Computed values

With DD-r2SCANH with spin-orbit coupling, we obtain for CsHSO4 (P1) a lowest direct band-to-band transition energy minus band gap in DD-r2SCANH of 0.00 eV.
With DFT-r2SCAN, we obtain for praseodymium scandium oxide (PrScO3) (Cmcm) a density of 6.01 g/cc and an energy relative to competing phases of 91 meV per atom. In experiments on PrScO3 (perovskite, Pnma), the density is 5.965 g/cm³ (from unit-cell volume).
Calculations on samarium rhodium selenide (SmRhSe) (F-43m) with DFT-PBE (remark: 4f moments left out) yield a net magnetization of 0.00 μB per atom.
With r2SCAN+rVV10, we obtain for Pb2Tl2Sb2Te3 (P-3m1) (NSP calculation) a density of 8.01 g/cc, a cohesive energy (E_coh) of 2.97 eV per atom and an electronic DOS g(EF) of 0.05 per eV per atom.